Calculated properties

Compound	Symmetry	Case	Method	Remark	Result
rocksalt magnesium oxide	-	copper replacing magnesium (Cu<sub>Mg</sub>)	r2SCAN, against HSE06's band edges	-	position of the defect's donor level below E<sub>CBM</sub> 4.63 eV; acceptor energy level E<sub>A</sub> measured from the top of the valence band 3.87 eV; depth ΔE of the deepest defect level from the closer of E<sub>c</sub> and E<sub>v</sub> 2.67 eV
MgBeSn<sub>2</sub>P<sub>4</sub>	I-4	interstitial cobalt (Co<sub>i</sub>)	r2SCAN, against HSE06's band edges	-	position of the defect's donor level below E<sub>CBM</sub> 0.68 eV; acceptor energy level E<sub>A</sub> measured from the top of the valence band 1.65 eV; depth ΔE of the deepest defect level from the closer of E<sub>c</sub> and E<sub>v</sub> 0.68 eV
cubic perovskite STO	-	antimony replacing titanium (Sb<sub>Ti</sub>)	a hydrogen-like model (on r2SCAN's band mass)	a hydrogen-like estimate	position of the defect's donor level below E<sub>CBM</sub> 0.00 eV; depth ΔE of the deepest defect level from the closer of E<sub>c</sub> and E<sub>v</sub> 0.00 eV
ZnSn2O5	Cmcm	Ni on Zn's site	r2SCAN, against HSE06's band edges	-	position of the defect's donor level below E<sub>CBM</sub> 1.50 eV; depth ΔE of the deepest defect level from the closer of E<sub>c</sub> and E<sub>v</sub> 1.24 eV
Ag2HgGeTe2Se2	C2	interstitial Na	a hydrogen-like model (on r2SCAN+rVV10's band mass)	a hydrogen-like estimate	position of the defect's donor level below E<sub>CBM</sub> 0.01 eV; depth ΔE of the deepest defect level from the closer of E<sub>c</sub> and E<sub>v</sub> 0.01 eV
ZrO<sub>2</sub> (zirconium dioxide)	Pca2<sub>1</sub>	interstitial nickel (Ni<sub>i</sub>)	r2SCAN, against HSE06's band edges	-	position of the defect's donor level below E<sub>CBM</sub> 1.70 eV; acceptor energy level E<sub>A</sub> measured from the top of the valence band 4.60 eV; depth ΔE of the deepest defect level from the closer of E<sub>c</sub> and E<sub>v</sub> 2.49 eV
YSc5N6	C2/m	Hf on Sc's site	a hydrogen-like model (on r2SCAN's band mass)	a hydrogen-like estimate	position of the defect's donor level below E<sub>CBM</sub> 0.00 eV; depth ΔE of the deepest defect level from the closer of E<sub>c</sub> and E<sub>v</sub> 0.00 eV
PX-phase PTO	-	scandium replacing titanium (Sc<sub>Ti</sub>)	r2SCAN, against HSE06's band edges	-	position of the defect's donor level below E<sub>CBM</sub> 2.80 eV; acceptor energy level E<sub>A</sub> measured from the top of the valence band 0.73 eV; depth ΔE of the deepest defect level from the closer of E<sub>c</sub> and E<sub>v</sub> 0.73 eV
TeSe<sub>6</sub>Cl<sub>2</sub>	C2/c	nitrogen replacing selenium (N<sub>Se</sub>)	r2SCAN+rVV10, against HSE06's band edges	-	position of the defect's donor level below E<sub>CBM</sub> 2.28 eV; acceptor energy level E<sub>A</sub> measured from the top of the valence band 1.12 eV; depth ΔE of the deepest defect level from the closer of E<sub>c</sub> and E<sub>v</sub> 1.12 eV
Mg<sub>3</sub>V<sub>2</sub>O<sub>8</sub> (magnesium orthovanadate)	Cmce	rhodium replacing vanadium (Rh<sub>V</sub>)	r2SCAN, against HSE06's band edges	-	position of the defect's donor level below E<sub>CBM</sub> 3.36 eV; acceptor energy level E<sub>A</sub> measured from the top of the valence band 3.49 eV; depth ΔE of the deepest defect level from the closer of E<sub>c</sub> and E<sub>v</sub> 1.60 eV; peak emission energy E<sub>em</sub> of the defect 2.58 eV; classical carrier capture barrier ΔE<sub>b</sub> 2.14 eV
ordered Ga<sub>0.75</sub>Al<sub>0.25</sub>P	I-42m	interstitial magnesium (Mg<sub>i</sub>)	r2SCAN, against HSE06's band edges	-	position of the defect's donor level below E<sub>CBM</sub> 0.10 eV; depth ΔE of the deepest defect level from the closer of E<sub>c</sub> and E<sub>v</sub> 0.10 eV
BeGeN<sub>2</sub>	Pna2<sub>1</sub>	interstitial fluorine (F<sub>i</sub>)	r2SCAN, against HSE06's band edges	-	position of the defect's donor level below E<sub>CBM</sub> 3.53 eV; acceptor energy level E<sub>A</sub> measured from the top of the valence band 1.88 eV; depth ΔE of the deepest defect level from the closer of E<sub>c</sub> and E<sub>v</sub> 1.88 eV
ZnIn<sub>4</sub>P<sub>4</sub>S	R3m	interstitial copper (Cu<sub>i</sub>)	a hydrogen-like model (on r2SCAN's band mass)	a hydrogen-like estimate	position of the defect's donor level below E<sub>CBM</sub> 0.01 eV; depth ΔE of the deepest defect level from the closer of E<sub>c</sub> and E<sub>v</sub> 0.01 eV
In<sub>2</sub>Se<sub>5</sub>	C2/m	calcium replacing indium (Ca<sub>In</sub>)	r2SCAN+rVV10, against HSE06's band edges	-	position of the defect's donor level below E<sub>CBM</sub> 1.06 eV; acceptor energy level E<sub>A</sub> measured from the top of the valence band 0.48 eV; depth ΔE of the deepest defect level from the closer of E<sub>c</sub> and E<sub>v</sub> 0.48 eV; peak emission energy E<sub>em</sub> of the defect 0.98 eV; classical carrier capture barrier ΔE<sub>b</sub> 1.01 eV
Y2Si2O7	P21/m	interstitial Ag	r2SCAN, against HSE06's band edges	-	position of the defect's donor level below E<sub>CBM</sub> 1.90 eV; acceptor energy level E<sub>A</sub> measured from the top of the valence band 5.17 eV; depth ΔE of the deepest defect level from the closer of E<sub>c</sub> and E<sub>v</sub> 1.90 eV
Cd4Te3Se	Pmm2	Sn on Te's site	r2SCAN+rVV10, against HSE06's band edges	-	position of the defect's donor level below E<sub>CBM</sub> 1.00 eV; acceptor energy level E<sub>A</sub> measured from the top of the valence band 0.93 eV; depth ΔE of the deepest defect level from the closer of E<sub>c</sub> and E<sub>v</sub> 0.46 eV
SnS<sub>2</sub> (tin disulfide)	Fd-3m	vanadium replacing tin	r2SCAN, against HSE06's band edges	-	position of the defect's donor level below E<sub>CBM</sub> 1.29 eV; acceptor energy level E<sub>A</sub> measured from the top of the valence band 1.15 eV; depth ΔE of the deepest defect level from the closer of E<sub>c</sub> and E<sub>v</sub> 0.92 eV
AgHg2AlS4	I-42m	interstitial Na	a hydrogen-like model (on r2SCAN's band mass)	a hydrogen-like estimate	position of the defect's donor level below E<sub>CBM</sub> 0.01 eV; depth ΔE of the deepest defect level from the closer of E<sub>c</sub> and E<sub>v</sub> 0.01 eV
α-dibismuth trimolybdenum dodecaoxide	-	interstitial nitrogen (N<sub>i</sub>)	r2SCAN, against HSE06's band edges	-	position of the defect's donor level below E<sub>CBM</sub> 1.83 eV; acceptor energy level E<sub>A</sub> measured from the top of the valence band 2.29 eV; depth ΔE of the deepest defect level from the closer of E<sub>c</sub> and E<sub>v</sub> 1.83 eV
Bi2OSe2	P4/nmm	Co on Bi's site	r2SCAN+rVV10, against HSE06's band edges	-	position of the defect's donor level below E<sub>CBM</sub> 0.95 eV; acceptor energy level E<sub>A</sub> measured from the top of the valence band 0.25 eV; depth ΔE of the deepest defect level from the closer of E<sub>c</sub> and E<sub>v</sub> 0.25 eV
Zn<sub>2</sub>TaN<sub>3</sub>	Cmc2<sub>1</sub>	interstitial lithium (Li<sub>i</sub>)	r2SCAN, against HSE06's band edges	-	position of the defect's donor level below E<sub>CBM</sub> 0.27 eV; depth ΔE of the deepest defect level from the closer of E<sub>c</sub> and E<sub>v</sub> 0.27 eV
In<sub>6</sub>MoO<sub>12</sub>	R-3	interstitial copper (Cu<sub>i</sub>)	r2SCAN, against HSE06's band edges	-	position of the defect's donor level below E<sub>CBM</sub> 0.75 eV; depth ΔE of the deepest defect level from the closer of E<sub>c</sub> and E<sub>v</sub> 1.76 eV
Si<sub>2</sub>ON<sub>2</sub> (disilicon dinitride oxide)	Cmc2<sub>1</sub>	oxygen-on-nitrogen antisite (O<sub>N</sub>)	r2SCAN, against HSE06's band edges	-	position of the defect's donor level below E<sub>CBM</sub> 2.02 eV; acceptor energy level E<sub>A</sub> measured from the top of the valence band 4.59 eV; depth ΔE of the deepest defect level from the closer of E<sub>c</sub> and E<sub>v</sub> 2.02 eV
ordered CdTe<sub>0.2</sub>Se<sub>0.8</sub>	P3m1	interstitial silicon (Si<sub>i</sub>)	r2SCAN+rVV10, against HSE06's band edges	-	position of the defect's donor level below E<sub>CBM</sub> 0.38 eV; depth ΔE of the deepest defect level from the closer of E<sub>c</sub> and E<sub>v</sub> 0.38 eV